AgCd₂AlO₄ [No. 121], (100)-oriented surface | r²SCAN | surface energy per unit area: 1.08 J/m²